Crystal, Space group, Case, Functional, Remark, Result
normal spinel MgAl₂O₄, -, "Ti-on-Al substitution, 1/16 substitution", LC-ωPBE, -, calculated E_gap (HOMO-LUMO) 9.052 eV; M_tot per cell 1 Bohr magnetons; highest spin magnetic moment among all atomic sites 0.772 Bohr magnetons
orthorhombic ZnSiN2, Pna21, "Ta substituting for Zn, 1 in 8", RS-DDH, -, calculated E_gap (HOMO-LUMO) 1.018 eV
monoclinic Hg₇Se₂Te₅, "Cm, no. 8", -, hybrid DFT (HSE06), -, calculated E_gap (HOMO-LUMO) 0.060 eV
RaCuB2O5, C2, "neutral B vacancy, 27-atom cell", RS-DDH, -, calculated E_gap (HOMO-LUMO) 2.715 eV; M_tot per cell 4 Bohr magnetons; highest spin magnetic moment among all atomic sites 0.795 Bohr magnetons
Pb2CdSSe2, Imm2, "neutral Se-on-S antisite, 30-atom cell", DFT-PBEsol, -, calculated E_gap (HOMO-LUMO) 0.177 eV
monoclinic Si₇Ge₂Sn₅, "Cm, no. 8", -, vdW-DF3-opt1, -, calculated E_gap (HOMO-LUMO) 0.000 eV
cubic BaSnO₃, -, "Ce-on-Ba substitution, 1/8 substitution", hybrid DFT (HSE06), -, calculated E_gap (HOMO-LUMO) 0.000 eV
Ga2SeS, P-6m2, "Ge substituting for Ga (site 2 of 4), 1 in 24", DFT (LDA), -, calculated E_gap (HOMO-LUMO) 0.000 eV
trigonal AlB₂P₃, "P3m1, no. 156", -, vdW-DF-C09, -, calculated E_gap (HOMO-LUMO) 0.064 eV
monoclinic Pb₇S₃Se₄, "C2/m, no. 12", "Br-on-S substitution (site 1 of 2), 1/9 substitution", hybrid DFT (HSE06), -, calculated E_gap (HOMO-LUMO) 0.000 eV
monoclinic MgMoF₅, "C2/c, no. 15", "neutral Mg-on-Mo antisite, calculated in a cell of 28 atoms", DD-r2SCANH, not the ground state, calculated E_gap (HOMO-LUMO) 1.108 eV; M_tot per cell 8 Bohr magnetons; highest spin magnetic moment among all atomic sites 2.002 Bohr magnetons
rhombohedral Ga₇AlAsSb₇, "R3m, no. 160", -, SG4, -, calculated E_gap (HOMO-LUMO) 0.000 eV